Computed values

[DFT (PBEsol)] Au-Cu-Sn compound AuCu2Sn3 (P-1, #2), neutral N interstitial defect, 24-atom supercell: D(E) averaged from about 0.4 eV below to about 0.4 eV above E_F = 0.351 states/eV per atom
[HSEsol] SnSi4C5 (P3m1, #156), N substituting for C (site 3 of 5), 1 out of 15: computed maximum gap around the Fermi energy = 1.030 eV, computed gap between the highest occupied and lowest unoccupied levels = 0.000 eV
[DFT (PBE)] K2ReICl5 (I4mm): heat of formation = -1.22 eV atom⁻¹
[DFT (PBEsol)] magnesium zinc oxide MgZn3O4 (P3m1, #156), neutral missing Zn atom (site 3 of 3), 32-atom supercell (remark: doubtful: the moment doesn't fit the electron count, so bands are partly filled on this k-mesh): net spin magnetic moment per cell = 1.75 μ_B, largest local magnetic moment (spin contribution) = 0.231 μ_B
[rigid-ion Morse (force field)] SnGeSi4O12 (C2): v_t (polycrystal) = 4.503 km/s, θ_D from elastic constants = 657.9 K
[r2SCAN meta-GGA] TiNbAl6 (Cmmm): D(E) averaged from about 0.4 eV below to about 0.4 eV above E_F = 0.304 states/eV per atom
[r2SCAN meta-GGA] Ti2CN (Pmmn), (100) surface, 9.0 Å film: D(E) averaged from about 0.2 eV below to about 0.2 eV above E_F = 0.404 states/eV per atom
[DFT-LDA] RhPd2 (P-3m1), (0001) surface, 20.2 Å film: workfunction = 5.45 eV
[optB88-vdW] WMo2ReS8 (Imm2), N substituting for S (site 4 of 4), 6.25% N (remark: doubtful): D(E) averaged from about 0.4 eV below to about 0.4 eV above E_F = 0.176 states/eV per atom
[SevenNet-l3i5 (machine-learned potential)] Si2CGe (R3m, #160), (11-20)-oriented surface, 5.2 Å thick film: γ_surf = 0.77 J m⁻²
[DFT (PBE)] WGeSi (I4mm, #107), Mn substituting for W, 1 out of 9: energy of substitution = 0.44 eV
[DFT (PBE)] Nb2As3P (C2/m, #12), (100)-oriented surface, 13.8 Å thick film: computed bandgap = 0.00 eV